Simulation summary

At the r²SCAN+rVV10 level, SnSb2S2Te2 (space group R3m) (+1.6% strain applied along the [1-100] axis) (remark: without LO-TO splitting) shows an ω_max(Γ) of 235 cm-1.
At the N12 level, Mn2CoAl (space group F-43m) (remark: doubtful) shows a volume of 11.1 Å^3/atom.
At the r²SCAN+SOC level, HfZrGa (space group P4/nmm) (remark: doubtful: it includes the strain energy of another functional's geometry) shows an E_form of -0.43 eV atom⁻¹.
According to r2SCAN, Ga2AlPSb2 (space group P3m1) has a density of 4.711 g/cm^3, an average nearest-neighbor distance of 2.508 angstrom, a cell length a of 4.178 angstrom, a c of 10.28 angstrom and an average distance from the Sb site to its 4 nearest neighbors of 2.613 angstrom.
At the PET-OMat-S (machine-learned potential) level, MgIn2Sc3Cu6 (space group Immm) shows a compression modulus of 89 GPa.
At the PBEsol level, B7NSb6 (space group I-4m2) shows an E_form of 0.55 eV atom⁻¹.
According to r²SCAN+rVV10, Sn3Pb5O12 (space group P1) has a volume of 14.6 Å^3/atom.
At the PBEsol level, La3PAs2 (space group Immm) shows an electronic density of states near the Fermi level (within about 0.2 eV) of 0.117 states/eV per atom, a Voigt–Reuss–Hill shear modulus of 43.34 GPa, an E_VRH of 108.6 GPa, a polycrystalline Poisson's ratio ν (Hill average) of 0.253, a polycrystalline longitudinal sound velocity of 4.701 km/s and an aggregate shear-wave velocity VS of 2.704 km/s.